DFT results

[rVV10] Ge₆SSeTe₄ [P3m1, trigonal]: frequency of the lowest Γ-point optical mode (negative values denote imaginary frequencies) = 28.16 cm-1
[PET-OMat-S (machine-learned potential)] Ir₅Cd [P4/mmm, tetragonal], lattice fixed to that of Pt₅Cd: frequency of the lowest Γ-point optical mode (negative values denote imaginary frequencies) = 57.25 cm-1
[HSE06] BaCu₂O₂ [I4₁/amd, tetragonal], shear strain of +3% between the [100] and [001] directions: frequency of the lowest Γ-point optical mode (negative values denote imaginary frequencies) = 59.32 cm-1
[PBEsol] BaMgAsBr [P4/nmm, tetragonal], -2% biaxial strain parallel to (110): frequency of the lowest Γ-point optical mode (negative values denote imaginary frequencies) = 49.31 cm-1
[r2SCAN] CaZrPbO₅ [P1̄, triclinic], +2.4% uniaxial strain parallel to [100]: frequency of the lowest Γ-point optical mode (negative values denote imaginary frequencies) = 55.96 cm-1, ε∞ (isotropic average) = 4.775, long-wavelength refractive index n∞ averaged over polarisation directions = 2.185
[PBEsol] K₂Na₂SeTe [P4mm, tetragonal]: frequency of the lowest Γ-point optical mode (negative values denote imaginary frequencies) = 68.32 cm-1, ε∞ (isotropic average) = 4.191, long-wavelength refractive index n∞ averaged over polarisation directions = 2.047, linear birefringence (e-ray index minus o-ray index) = -0.022
[r2SCAN] MgNb₂O₆ [C2/m, monoclinic]: frequency of the lowest Γ-point optical mode (negative values denote imaginary frequencies) = -90.98 cm-1, ε∞ (isotropic average) = 4.124, long-wavelength refractive index n∞ averaged over polarisation directions = 2.031
[r2SCAN] MgSe [P4₂/mnm, tetragonal], +0.8% biaxial strain parallel to (100): frequency of the lowest Γ-point optical mode (negative values denote imaginary frequencies) = 28.57 cm-1, ε∞ (isotropic average) = 4.085, long-wavelength refractive index n∞ averaged over polarisation directions = 2.021; vs measured: unstrained MgSe (phase not stated): refractive index = 2.48 (at 589 nm); unstrained MgSe (rock-salt, Fm-3m): electronic permittivity = 5.95
[LDA] rhombohedral Sb₂Te₃, +0.8% uniaxial strain parallel to [11̄00]: frequency of the lowest Γ-point optical mode (negative values denote imaginary frequencies) = 52.58 cm-1
[r2SCAN] SiC [P3m1, trigonal], (112̄0) biaxial strain, ε∥ = +3%, ε⊥ = 0: frequency of the lowest Γ-point optical mode (negative values denote imaginary frequencies) = 167.9 cm-1
[MACE-MPA-0 (machine-learned potential)] τ-MnAl: frequency of the lowest Γ-point optical mode (negative values denote imaginary frequencies) = 247.5 cm-1
[PBEsol] In3PAs2 [Cmc21]: frequency of the lowest Γ-point optical mode (negative values denote imaginary frequencies) = 41.46 cm-1, directionally averaged lattice thermal conductivity κL at room temperature = 24.98 W m-1 K-1, mean κ_lat of the monoisotopic crystal at room temperature = 25.02 W m-1 K-1